Computed values

At the DFT-r2SCAN level, monoclinic MnNa₂SiO₄ (Pc) shows a cell volume per atom of 13.0 A^3/atom.

At the DFT-r2SCAN level, the ilmenite TiCdO₃(101̄7) surface shows an E_surf of 0.90 J/m^2.

According to BSE on r2SCAN, BeCdSi2P4 (I-4) has a P K-edge linear dichroism of 0.06 Mb and a Bethe-Salpeter exciton binding energy E_b of the first P 1s absorption peak of -0.5 eV.

At the r2SCAN+rVV10 level, the alpha-V₂O₅(001) surface (Pmmn) shows an E_surf of 0.26 J/m^2.

Experiment gives BiOF (zavaritskite, P4/nmm) a density of 9 g/cm³ (synthetic). According to DFT-r2SCAN, BiOF (Pbcm) has a density ρ of 9.16 g/cm^3, an energy above the lowest-energy combination of other phases of -25 meV/atom and a cohesion energy of 3.95 eV atom⁻¹.

At the Boltzmann equation in r2SCAN level, rhombohedral Mg₃Li₂Si₂ (R3m) shows a coherence fraction κ_C/(κ_P + κ_C) at 300 K from r2SCAN BTE calculations of 13.00 %, a κ_L anisotropy (max/min) at 300 K from the r²SCAN phonon BTE of 1.09, a r2SCAN BTE phonon thermal conductivity κ_ph in the direction of poorest heat conduction at 300 K of 3.28 W/m·K, an average frequency-normalised phonon linewidth at 300 K (Boltzmann transport, r2SCAN) of 3.10 % and an avg. lattice thermal conductivity (LTC) at 300 K with the r2SCAN meta-GGA of 3.38 W/m·K.

Measurements on NiSi2 (Fm-3m) find a work function of 5.03 eV. According to DFT-r2SCAN, the fluorite-type NiSi₂(331) surface (spin polarization neglected) has an electron work function of 4.80 eV.

At the ensemble Monte Carlo (on r2SCAN's valleys corrected by HSE06) level, CdIn2SiAs4 (I-42m) shows an electron velocity roll-off from the peak field E_p to 2E_p of 27 %, an electron v_d,max of 2.26 10⁷ cm/s, an electric field to reach 90% of the maximum electron drift velocity of 3.4 kV/cm, a MC-simulated electron mobility μ_n along the applied field of 7700 cm² V⁻¹ s⁻¹, a field E_peak of maximum electron drift velocity of 4.8 kV/cm and an average carrier energy for electrons under a 100 kV/cm applied field of 1.079 eV.

According to r2SCAN+U, orthorhombic Mn₂OF₃ (Imma) has a bulk modulus B of 127 GPa.

At the DFT-r2SCAN level, monoclinic Ga₂Sb₂C₄N₂H₁₆S₇ (C2/c) shows an electronic dielectric permittivity ε_el (r2SCAN meta-GGA) of 4.26.

At the DFT-r2SCAN level, tetragonal SnZrMg₂ (P4/nmm) shows an E_f of -0.16 eV atom⁻¹.

At the r2SCAN, from the Fermi surface level, orthorhombic MoNbB (Cmcm) shows a mean free-carrier plasma frequency ω_pl of 4.52 eV.